Calculated properties

compound; symmetry; theory; average DOS within approximately ±0.4 eV of the Fermi level [states/eV per atom]
PdNi3Ge2Si2; Pm; rSCAN; 0.296